DFT results

r2SCAN predicts that FeWGe [No. 216] has a bulk modulus B of 235 GPa.
r2SCAN+D4 predicts that the (001) surface of BiCdO2I [P4mm] has a surface energy per unit area of 0.47 J m-2.
r2SCAN+rVV10 predicts that AuSr₁₆Tl₁₅Br₃₂Cl₁₆ [No. 8] has a total magnetic moment per atom of 0.00 μ_B/atom.
r2SCAN+U predicts that Ta₃HfCu₃O₁₁ [No. 15] has a computed band-gap energy of 2.36 eV.